According to PBEsol, Mo2Fe3Al in P4/mmm has a net moment of 0.38 μB/atom.

According to HSE06, Fe4CoPd3 in P4/mmm has a net moment of 2.00 μB/atom.

According to v2-sregTM, Ca2MgRhO6 in R-3 has a net moment of 0.29 μB/atom.

At the PBEsol level, FeCo2Ni in P4/mmm (at the lattice parameters of WCo2Ni) shows a net moment of 1.63 μB/atom.

According to r2SCAN+SOC, IrTl2BiO8 in Cmmm has a net moment of 0.15 μB/atom.

At the r2SCAN level, Co5Al4 in I4/mmm (-1.5% biaxial strain in the (001) plane) shows a net moment of 0.53 μB/atom.

At the SCAN level, CrNiAl2 in P4/mmm shows a net moment of 0.62 μB/atom.

At the HISS level, CePd2Al3In5 in Cm (under biaxial strain of +1.5% in the (100) plane) shows a net moment of 0.09 μB/atom.